Task: estimate the r2SCAN+rVV10 result for VFeRhPt (Pmmm) (+0.5% uniaxial strain along [001]) (remark: doubtful).
Answer: density of states within about 0.2 eV of the Fermi level 0.502 states/eV per atom, mean Fermi velocity 3.936 10⁵ m/s, spin polarisation near the Fermi level -75.67 % and largest spin moment on one atom 3.151 μB

Task: estimate the r2SCAN meta-GGA result for Hf₄ZnGeC₂ (P6̄m2).
Answer: density 11.32 g/cm³, mean distance to the nearest neighbour 2.427 Å, lattice constant a 3.279 Å, lattice constant c 13.81 Å and mean distance from the Zn site to its 12 nearest neighbours 3.113 Å

Q: What does HSE06 hybrid DFT give for Mo2Si (I4/mcm) (on the lattice of Ta2Si)?
A: The density of states within about 0.2 eV of the Fermi level is 0.646 states/eV per atom.

Task: estimate the MACE-MPA-0 (machine-learned potential) result for Hf₂ZrGa₃ (Cmmm) (+2.25% biaxial strain in the (001) plane) (remark: without LO-TO splitting).
Answer: highest zone-center phonon 173 cm-1

Task: estimate the PET-OMAD-S (machine-learned potential) result for GaAl3B2As6 (P3m1).
Answer: lowest optical phonon at the zone centre (negative if imaginary) 43.26 cm⁻¹, mean lattice thermal conductivity at 300 K 19.71 W/(m K), lattice thermal conductivity across the c axis at 300 K 22.32 W/(m K), lattice thermal conductivity along the c axis at 300 K 14.48 W/(m K) and mean lattice thermal conductivity at 300 K with a single isotope of each element 19.95 W/(m K)

Task: estimate the HSE06 hybrid DFT result for RuAlCl₆ (R3̄m) (+1% uniaxial strain along [0001]) (remark: not the ground state).
Answer: theoretical band gap 2.24 eV

Q: What does DFT (PBEsol) give for Sc₂In₃YN₆ (C2/m) (remark: doubtful)?
A: The hole mass (harmonic mean over directions) is 0.414 m_e.

Q: What does r2SCAN meta-GGA give for 2H-TaS₂ (+1.5% uniaxial strain along [1-100])?
A: The density of states within about 0.2 eV of the Fermi level is 0.776 states/eV per atom.

Q: What does DFT (PBEsol) give for Zr3MoW2Si3 (Amm2)?
A: The bulk modulus is 197 GPa.

Task: estimate the PET-MAD-S 1.6+D3(BJ) (machine-learned potential) result for RuO₄ (I4̄2m) (at 3 GPa).
Answer: lowest optical phonon at the zone centre (negative if imaginary) 125.7 cm⁻¹

Q: What does DFT (PBEsol) give for CuInGeS₄ (I4̄) (+2% biaxial strain in the (100) plane) (remark: without LO-TO splitting)?
A: The highest zone-center phonon is 368 cm-1.

Task: estimate the HSE06 hybrid DFT result for Sr₂HFCl₂ (P4̄m2) (remark: without LO-TO splitting).
Answer: highest zone-center phonon 897 cm-1

Task: estimate the DFT (PBEsol) result for Ta₄Nb₃ (I4/mmm).
Answer: lowest optical phonon at the zone centre (negative if imaginary) 44.13 cm⁻¹

Task: estimate the DFT (PBEsol) result for damiaoite (PtIn₂) (-1.2% biaxial strain in the (111) plane).
Answer: lowest optical phonon at the zone centre (negative if imaginary) 138.1 cm⁻¹

Q: What does PET-OMAD-S (machine-learned potential) give for CsKAuBi (Ama2)?
A: The bulk modulus is 14 GPa.

Task: estimate the WC result for TiGa (Cmcm) (remark: doubtful: it includes the strain energy of another functional's geometry).
Answer: energy relative to the P4/mmm structure 40.13 meV/atom